Calculated properties

Ti15In6BiAs2 [Fmmm] / DFT-r2SCAN / average bond length from As to its 12 closest atoms: 2.842 Å